Simulation summary

Ge<sub>2</sub>N<sub>2</sub>O (No. 36), -3% (010) biaxial strain, out-of-plane dimension fixed / AM05 / electron effective mass m*: 0.33 m_0
WMoO4 (P-6m2), -1% biaxial strain in the (0001) plane / optB88-vdW / electron effective mass m*: 0.68 m_0